First-principles data

non-crystalline In-Zn oxide of metal composition In:Zn = 2:1, In atom (bonded to 5 O; 3.20 Å from the defect) at an O vacancy holding one H (charge +1; as H on metal; the missing O was bonded to 3 In; nearest metals In at 2.0 Å, In at 2.3 Å, In at 2.4 Å, In at 3.1 Å and In at 3.2 Å) / DFT (r2SCAN) (remark: not checked against measurements; a learned potential made the glass; the structure isn't a minimum in HSE06; without the cell's charged background, about 0.2 eV higher per unit of positive charge; with the core hole its sign may differ) / In 1s binding energy shift in the initial-state approximation, relative to the In mean in the pristine film 0.46 eV / In 1s binding energy shift in the initial-state approximation, relative to the same atom without the defect -0.05 eV
theta-Al₂O₃, diffusion of interstitial cobalt, path: the lowest for long-range travel along one line, charge 0 / hybrid DFT (HSE06) (remark: a rival form or path lies close; the supercell may bias an open shell's anisotropy; not checked against measurements) / strain derivative of the migration barrier for biaxial strain in the (001) plane (tensile positive) -24 meV/% / strain derivative of the migration barrier for uniaxial stress along [100] (tensile strain positive) 4 meV/%
uncovered monoclinic ZrO₂ (1̄11), ligand transfer O* + PCl3 → O-PCl2* + Cl*, which hands Cl to a top Zr atom (originally bonded to 6 O), surface area of 1.33 nm² per cell / r²SCAN+rVV10 (remark: other bonds change too) / zero-point vibrational energy correction to the reaction energy, separated reactants to product 0.06 eV
aqueous cleavage of the Si-Sb bond of SiH2(OH)-SbH2 (a cluster model of antimony-doped silicon) by water (helped by H3PO4), direct reaction in 1 M etchant without forming an adduct, 3 extra explicit solvent waters / ωB97M-V/SMD//B3LYP-D4 (remark: this method missed its lab check) / free energy of the pre-reaction complex with respect to the isolated reactants at 25 °C 25.1 kJ/mol / first-step Gibbs energy barrier relative to the infinitely separated reactants (Si–O bond making, Si–Sb bond breaking and H transfer, 25 °C) 76.0 kJ/mol / free energy at 25 °C of the bond-cleaved intermediate with a new group on the centre, relative to the isolated reactants 55.3 kJ/mol / free energy of the hydrogen-transfer transition state TS2 with respect to the isolated reactants at 25 °C 61.7 kJ/mol / free energy of the product complex with respect to the isolated reactants at 25 °C -51.7 kJ/mol